Calculated properties

rVV10 predicts that NiRhAl2 intermetallic (I-4m2) has a volume of 13 Å³/atom.

PET-OMAD-S (machine-learned potential) gives WSe3 (Pbcm) a highest zone-centre vibration of the computed cell of 346.9 cm⁻¹.

r²SCAN gives Ba6SrCa2Zn3 intermetallic (Cmm2) (+3% biaxial strain in (001), no Poisson relaxation) a lowest optical phonon at the zone centre (negative if imaginary) of 28.51 cm⁻¹.

MACE-MPA-0 (machine-learned potential) gives Mo2Ti2CN (Imm2) a bulk modulus of 218 GPa.